Simulation summary

According to r²SCAN, Ca₂Zn₅Al₃ (Ibam) has a mean atoms-in-molecules (AIM) basin volume for Ca of 14.5 Å3, a mean atoms-in-molecules (AIM) basin volume for Zn of 22.8 Å3 and a mean atoms-in-molecules (AIM) basin volume for Al of 16.2 Å3.

According to r²SCAN, Zr4Fe2In5 (P2/m) has a mean atoms-in-molecules (AIM) basin volume for Zr of 16.1 Å3, a mean atoms-in-molecules (AIM) basin volume for Fe of 17.2 Å3 and a mean atoms-in-molecules (AIM) basin volume for In of 25.5 Å3.

According to r²SCAN, MgAg₃In (P2₁/c) has a mean atoms-in-molecules (AIM) basin volume for Mg of 6.5 Å3, a mean atoms-in-molecules (AIM) basin volume for Ag of 21.8 Å3 and a mean atoms-in-molecules (AIM) basin volume for In of 22.6 Å3.

At the r²SCAN level, CePt2Al2 (P4/nmm) shows a mean atoms-in-molecules (AIM) basin volume for Ce of 20.3 Å3, a mean atoms-in-molecules (AIM) basin volume for Pt of 30.3 Å3 and a mean atoms-in-molecules (AIM) basin volume for Al of 7.1 Å3.

At the r²SCAN level, tridymite-type AlPO₄ (P6₃mc) shows a mean atoms-in-molecules (AIM) basin volume for Al of 3.5 Å3, a mean atoms-in-molecules (AIM) basin volume for P of 2.6 Å3 and a mean atoms-in-molecules (AIM) basin volume for O of 18.8 Å3.

According to r²SCAN, CaAuGaAl (Amm2) has a mean atoms-in-molecules (AIM) basin volume for Ca of 13.5 Å3, a mean atoms-in-molecules (AIM) basin volume for Au of 31.3 Å3, a mean atoms-in-molecules (AIM) basin volume for Ga of 21.0 Å3 and a mean atoms-in-molecules (AIM) basin volume for Al of 13.1 Å3.

According to r²SCAN, AgMgP2O7 (C2) has a mean atoms-in-molecules (AIM) basin volume for Ag of 15.7 Å3, a mean atoms-in-molecules (AIM) basin volume for Mg of 4.7 Å3, a mean atoms-in-molecules (AIM) basin volume for P of 2.8 Å3 and a mean atoms-in-molecules (AIM) basin volume for O of 14.2 Å3.

At the r²SCAN level, Ba3TiNb4O15 (Pc) shows a mean atoms-in-molecules (AIM) basin volume for Ba of 22.5 Å3, a mean atoms-in-molecules (AIM) basin volume for Ti of 7.1 Å3, a mean atoms-in-molecules (AIM) basin volume for Nb of 9.1 Å3 and a mean atoms-in-molecules (AIM) basin volume for O of 13.9 Å3.

At the r²SCAN level, Sc₃IrC₄ (Immm) shows a mean atoms-in-molecules (AIM) basin volume for Sc of 9.5 Å3, a mean atoms-in-molecules (AIM) basin volume for Ir of 17.3 Å3 and a mean atoms-in-molecules (AIM) basin volume for C of 11.8 Å3.

At the r²SCAN level, CuAl5Se8 (C2) shows a mean atoms-in-molecules (AIM) basin volume for Cu of 15.3 Å3, a mean atoms-in-molecules (AIM) basin volume for Al of 6.4 Å3 and a mean atoms-in-molecules (AIM) basin volume for Se of 35.9 Å3.

At the r²SCAN level, KAuIn₃ (I4mm) shows a mean atoms-in-molecules (AIM) basin volume for K of 21.1 Å3, a mean atoms-in-molecules (AIM) basin volume for Au of 32.1 Å3 and a mean atoms-in-molecules (AIM) basin volume for In of 28.5 Å3.

According to r²SCAN, Ni₂InSn (Pmm2) has a mean atoms-in-molecules (AIM) basin volume for Ni of 13.3 Å3, a mean atoms-in-molecules (AIM) basin volume for In of 19.3 Å3 and a mean atoms-in-molecules (AIM) basin volume for Sn of 22.1 Å3.

At the r2SCAN+U level, K₂Fe(SO₄)₂·2H₂O (P1̄) shows a mean atoms-in-molecules (AIM) basin volume for K of 19.4 Å3, a mean atoms-in-molecules (AIM) basin volume for Fe of 9.7 Å3, a mean atoms-in-molecules (AIM) basin volume for H of 1.9 Å3, a mean atoms-in-molecules (AIM) basin volume for S of 3.6 Å3 and a mean atoms-in-molecules (AIM) basin volume for O of 16.0 Å3.

At the r²SCAN level, CaAg₂Ge (P4/nmm) shows a mean atoms-in-molecules (AIM) basin volume for Ca of 14.9 Å3, a mean atoms-in-molecules (AIM) basin volume for Ag of 23.5 Å3 and a mean atoms-in-molecules (AIM) basin volume for Ge of 28.7 Å3.

At the r²SCAN level, Ni₅Ir₃ (Cmmm) shows a mean atoms-in-molecules (AIM) basin volume for Ni of 9.9 Å3 and a mean atoms-in-molecules (AIM) basin volume for Ir of 15.5 Å3.

At the r²SCAN level, MnFeRhAl (P-4m2) shows a mean atoms-in-molecules (AIM) basin volume for Mn of 10.9 Å3, a mean atoms-in-molecules (AIM) basin volume for Fe of 13.9 Å3, a mean atoms-in-molecules (AIM) basin volume for Rh of 21.2 Å3 and a mean atoms-in-molecules (AIM) basin volume for Al of 6.7 Å3.

According to r²SCAN, La₂Ru₂Al₃ (C2/m) has a mean atoms-in-molecules (AIM) basin volume for La of 23.2 Å3, a mean atoms-in-molecules (AIM) basin volume for Ru of 30.3 Å3 and a mean atoms-in-molecules (AIM) basin volume for Al of 12.8 Å3.

At the r²SCAN level, Ag₃SeS (P1̄) shows a mean atoms-in-molecules (AIM) basin volume for Ag of 21.0 Å3, a mean atoms-in-molecules (AIM) basin volume for Se of 24.0 Å3 and a mean atoms-in-molecules (AIM) basin volume for S of 21.6 Å3.

According to r²SCAN, Hf₂NbN₃ (C2/m) has a mean atoms-in-molecules (AIM) basin volume for Hf of 10.6 Å3, a mean atoms-in-molecules (AIM) basin volume for Nb of 12.3 Å3 and a mean atoms-in-molecules (AIM) basin volume for N of 11.5 Å3.

At the r2SCAN+rVV10 level, ZnMnGa₄Se₈ (C2) shows a mean atoms-in-molecules (AIM) basin volume for Zn of 14.8 Å3, a mean atoms-in-molecules (AIM) basin volume for Mn of 15.1 Å3, a mean atoms-in-molecules (AIM) basin volume for Ga of 14.5 Å3 and a mean atoms-in-molecules (AIM) basin volume for Se of 31.3 Å3.

At the r2SCAN+U level, olivine-type LiCoAsO₄ shows a mean atoms-in-molecules (AIM) basin volume for Li of 3.1 Å3, a mean atoms-in-molecules (AIM) basin volume for Co of 9.6 Å3, a mean atoms-in-molecules (AIM) basin volume for As of 7.6 Å3 and a mean atoms-in-molecules (AIM) basin volume for O of 14.0 Å3.

According to r²SCAN, Ag₃B₆O₁₀I (Pnma) has a mean atoms-in-molecules (AIM) basin volume for Ag of 21.9 Å3, a mean atoms-in-molecules (AIM) basin volume for B of 1.4 Å3, a mean atoms-in-molecules (AIM) basin volume for O of 14.4 Å3 and a mean atoms-in-molecules (AIM) basin volume for I of 43.4 Å3.

At the r²SCAN level, Li2MgSbS4 (Imma) shows a mean atoms-in-molecules (AIM) basin volume for Li of 3.7 Å3, a mean atoms-in-molecules (AIM) basin volume for Mg of 5.7 Å3, a mean atoms-in-molecules (AIM) basin volume for Sb of 16.9 Å3 and a mean atoms-in-molecules (AIM) basin volume for S of 29.1 Å3.

At the r²SCAN level, HfZr₂C₃ (C2/m) shows a mean atoms-in-molecules (AIM) basin volume for Hf of 11.3 Å3, a mean atoms-in-molecules (AIM) basin volume for Zr of 11.4 Å3 and a mean atoms-in-molecules (AIM) basin volume for C of 14.4 Å3.

At the r2SCAN+rVV10 level, C₁₆H₂₈Cu₄I₄N₄O₂S₂ (P1̄) shows a mean atoms-in-molecules (AIM) basin volume for I of 46.7 Å3.

According to r²SCAN, HfNiSb (F4̄3m) has a mean atoms-in-molecules (AIM) basin volume for Hf of 15.1 Å3, a mean atoms-in-molecules (AIM) basin volume for Ni of 15.2 Å3 and a mean atoms-in-molecules (AIM) basin volume for Sb of 25.8 Å3.

According to r²SCAN, RbCaF3 (Pm-3m) has a mean atoms-in-molecules (AIM) basin volume for Rb of 26.2 Å3, a mean atoms-in-molecules (AIM) basin volume for Ca of 11.2 Å3 and a mean atoms-in-molecules (AIM) basin volume for F of 16.9 Å3.

At the r²SCAN level, LaCu₂GeN (Cmcm) shows a mean atoms-in-molecules (AIM) basin volume for La of 19.4 Å3, a mean atoms-in-molecules (AIM) basin volume for Cu of 13.2 Å3, a mean atoms-in-molecules (AIM) basin volume for Ge of 18.8 Å3 and a mean atoms-in-molecules (AIM) basin volume for N of 13.1 Å3.

At the r²SCAN level, Cr4ZnAlC2 (P-6m2) shows a mean atoms-in-molecules (AIM) basin volume for Cr of 10.6 Å3, a mean atoms-in-molecules (AIM) basin volume for Zn of 15.6 Å3, a mean atoms-in-molecules (AIM) basin volume for Al of 13.4 Å3 and a mean atoms-in-molecules (AIM) basin volume for C of 9.5 Å3.

At the r²SCAN level, YMg4Pd (Pmma) shows a mean atoms-in-molecules (AIM) basin volume for Y of 22.0 Å3, a mean atoms-in-molecules (AIM) basin volume for Mg of 14.5 Å3 and a mean atoms-in-molecules (AIM) basin volume for Pd of 51.8 Å3.

According to r²SCAN, Tl₆RuO₆ (R3̄) has a mean atoms-in-molecules (AIM) basin volume for Tl of 25.3 Å3, a mean atoms-in-molecules (AIM) basin volume for Ru of 9.7 Å3 and a mean atoms-in-molecules (AIM) basin volume for O of 12.4 Å3.

At the r²SCAN level, Mn₃SnC (Pm3̄m) shows a mean atoms-in-molecules (AIM) basin volume for Mn of 11.5 Å3, a mean atoms-in-molecules (AIM) basin volume for Sn of 22.7 Å3 and a mean atoms-in-molecules (AIM) basin volume for C of 11.1 Å3.